Simulation summary

Compound	Space group	Case	Functional	Remark	Result
orthorhombic PtNi2B	#63	neutral O at an interstitial site, 24-atom host supercell	r2SCAN	-	density of electronic states g(E) within roughly 0.4 eV on either side of the Fermi level 0.620 states/eV per atom
monoclinic Pb3S2Se	#11	-	PBEsol	doubtful: it relaxed to a cell whose proportions differ from the given one's by over 8%	Voigt–Reuss–Hill shear modulus 30.90 GPa; Hill Young's modulus EH 78.58 GPa; νH 0.271; longitudinal sound velocity vl (polycrystalline) 3.523 km/s; polycrystalline shear wave velocity 1.974 km/s
tetragonal TiTaCu(100) surface	#129	film thickness 9.5 Å	r2SCAN	-	mean NN distance 2.611 Å; film thickness (nucleus to nucleus) 7.825 Å; minimum distance between any two atoms 2.499 Å
MgCd2ZnTe4	R3m	-	r2SCAN	-	theoretical widest band gap in the vicinity of the Fermi level 1.452 eV; theoretical E_gap (HOMO-LUMO) 1.452 eV
orthorhombic Pd2Au3In	#70	neutral Au self-interstitial, vs. pure elements, 36 atoms/cell	PBEsol	-	E_form 3.80 eV
D024 ZrPt3(0001) surface	-	film thickness 16.2 Å	SG4	-	density of electronic states g(E) within roughly 0.2 eV on either side of the Fermi level 0.426 states/eV per atom
monoclinic Ga4AlP3Sb2(010) surface	#8	film thickness 4.0 Å	optPBE-vdW	-	VBM depth below vacuum 5.43 eV
Ba4Cu3O6Se	Im-3m	neutral Cu vacancy, 28-atom cell, from the pure elements	r2SCAN	-	E_form 1.56 eV
orthorhombic Mg3Au2In	#26	-	PBEsol	-	density of electronic states g(E) within roughly 0.4 eV on either side of the Fermi level 0.293 states/eV per atom
LaTi3O7	P21/m	N substituting for O (site 5 of 7), 1 in 28	r²SCAN+D3(BJ)	doubtful: a missing or small moment may come from starting with too little spin, or none	substitution energy 2.66 eV
trigonal Cd2Zn4SeTe5	#156	neutral Te self-interstitial, vs. pure elements, 36 atoms/cell	r2SCAN	doubtful: it includes the strain energy of another functional's geometry	E_form 2.28 eV
monoclinic LiSeAsS(010) surface	#8	film thickness 10.6 Å	r2SCAN	-	VBM depth below vacuum 5.47 eV